Crystal & Symmetry & Case & Method & Remark & Result & lab value \\
\hline
GaTe & R3m & sheet, 3 layers & PBE+D3(BJ) & doubtful & VBM depth below vacuum 4.71 eV & GaTe (C2/m): ionisation energy = 4.95 eV \\
As & Cmce & sheet, 2 layers & r2SCAN+D4 & - & CBM depth below vacuum 4.01 eV & - \\
molybdenum disulfide & - & P$_{S}$ in a sheet, doped with 12.5% phosphorus & rVV10 & - & calculated largest gap near E$_F$ 1.219 eV; calculated electronic gap between occupied and empty levels 0.000 eV & - \\
C$_2$Sc$_3$Tl$_2$V$_3$ & P$\bar{4}$m2 & - & MACE-MPA-0 (machine-learned potential) & - & formation energy per atom -0.27 eV/atom & - \\
BiLaPb$_2$ & P4/mmm & - & DFT (PBEsol) & doubtful: the cell and its end members may not have kept one structure & energy relative to the composition-weighted average of LaPb$_3$ and LaBi$_3$ in their Pm$\bar{3}$m forms 11.32 meV/atom & - \\
W2Nb2AsP3 & Fmm2 & neutral W-on-Nb antisite, 24-atom cell, from the pure elements & r2SCAN+SOC & doubtful: it includes the strain energy of another functional's geometry & energy of formation 1.55 eV & - \\
AuGaAl & P4mm & - & MACE-MPA-0 (machine-learned potential) & - & lowest ω$_{opt}$(Γ) (< 0 if imaginary) 56.92 cm⁻¹ & - \\
Hf3Nb5C7N & Amm2 & - & PET-MAD-S 1.6 (machine-learned potential) & - & V/N 11.6 Å³/atom & - \\
germanium monohydride & - & neutral V$_{Ge}$ in a sheet, 36-atom host supercell, Ge-rich regime & DFT (PBEsol) & doubtful & energy of formation 1.63 eV & - \\
boron nitride & P$\bar{6}$m2 & nanosheet, 3 monolayers & DFT-LDA & - & CBM depth below vacuum 1.82 eV & BN (cubic, F-43m): electron affinity = -0.3 eV \\
pyrite palladium diselenide & - & - & DFT-LDA & doubtful: it includes the strain energy of another functional's geometry & formation energy per atom -0.31 eV/atom & - \\
GeIn$_2$O$_7$Si & Cm & - & DFT (PBE) & - & effective mass of electrons 0.29 mₑ & - \\
anatase hafnium oxide & - & neutral V$_{Hf}$, simulation box of 30 atoms & DFT (PBEsol) & - & net magnetic moment of the simulation cell (spin only) 4.001 μB; largest local spin magnetic moment μ$_{spin}$ 0.546 μB & - \\
AlAs$_2$Ga$_2$P & I$\bar{4}$m2 & (100) surface, thickness t = 4.0 Å & DFT (PBE) & - & VBM depth below vacuum 5.29 eV & - \\
CdMg$_2$O$_4$Zn & C2/m & N$_{O}$ (next to 1 Cd, 3 Mg and 2 Zn), doped with 12.5% nitrogen & DFT (PBEsol) & - & calculated electronic gap between occupied and empty levels 0.000 eV & - \\
Ge3Si5 & C2/c & - & HSE06@PBE & - & calculated largest gap near E$_F$ 1.113 eV; calculated electronic gap between occupied and empty levels 1.113 eV & - \\
γ-MoC & P-6m2 & (11-20) surface, 7.3 Å film & DFT (PBE) & - & density of states within about 0.2 eV of the Fermi energy 0.470 states/eV per atom & - \\
GeHfSi$_3$Ti & C2 & (100) surface, thickness t = 8.6 Å & DFT-LDA & - & surface energy σ 1.90 J/m² & - \\
ordered CrI$_{0.5}$Br$_{2.5}$ & - & nanosheet & vdW-DF2 & - & largest local spin magnetic moment μ$_{spin}$ 2.877 μB & - \\
SSeW & R3m & nanosheet, 2 monolayers & DFT-LDA & doubtful & CBM depth below vacuum 4.82 eV & - \\
InNbP2Br2 & Pm & sheet, 2 layers & PBE+D3(BJ) & - & average nearest-neighbor distance ⟨d$_{NN}$⟩ 2.532 Å; z$_{max}$ − z$_{min}$ of the atomic positions 9.309 Å; mean interlayer distance 6.055 Å & - \\
Ge$_2$N$_4$Sn & Imma & C$_{N}$ (next to 3 Ge and 1 Sn), substituted fraction x = 1/16 & DFT (PBEsol) & - & substitutional energy 2.94 eV & - \\
ordered Ge$_{0.25}$Si$_{0.75}$O$_2$ & Cmmm & (100) surface, thickness t = 9.1 Å & DFT (PBEsol) & - & VBM depth below vacuum 7.77 eV & - \\
Si5C3 & Cm & (010) surface, 8.0 Å film & Tersoff (force field) & doubtful: the cells may differ in a second way, such as a distortion that only some of them made, so their differences needn't come from the stated change & surface energy σ 1.80 J/m² & - \\
CuNiSi & F$\bar{4}$3m & (110) surface, thickness t = 9.5 Å & DFT (r2SCAN) & doubtful: it includes the strain energy of another functional's geometry & surface energy σ 1.55 J/m² & - \\
LaSbO4 & Pbcn & - & DFT (PBEsol) & - & lattice parameter a 5.406 Å; unit-cell edge length b 12.95 Å; lattice parameter c 5.137 Å; volumetric mass density 5.998 g/cm³; average nearest-neighbor distance ⟨d$_{NN}$⟩ 2.047 Å; shortest interatomic contact 1.950 Å & - \\
ordered Cd$_{0.5}$Hg$_{0.5}$S & - & (11$\bar{2}$0) thin film, ~8 Å thick & revPBE & - & VBM depth below vacuum 5.80 eV & - \\
ReW$_2$ & - & (001) thin film, film thickness ~13 Å, {110}-oriented with respect to the parent cubic axes & DFT-LDA & - & vacuum work function 5.18 eV & - \\
zinc-blende aluminum nitride & - & (110) surface, thickness t = 12.4 Å & DFT (PBE) & - & calculated energy band gap 2.66 eV & bulk AlN (zincblende, F-43m): band gap = 5.34 eV \\
β′-CuZn & - & (110) surface, thickness t = 8.2 Å & DFT (PBEsol) & - & surface energy σ 1.40 J/m² & - \\
Cl$_{12}$CsPt$_2$Rb$_3$ & P$\bar{4}$m2 & - & DFT (r2SCAN) & - & energy relative to the composition-weighted average of Cs$_2$PtCl$_6$ and Rb$_2$PtCl$_6$ in their Fm$\bar{3}$m forms 1.693 meV/atom & - \\
AgCo$_3$ & Pmmn & - & DFT (PBE) & - & density of states within about 0.2 eV of the Fermi energy 1.064 states/eV per atom; spin polarization ratio near the Fermi energy -73.02 %; largest local spin magnetic moment μ$_{spin}$ 1.722 μB & - \\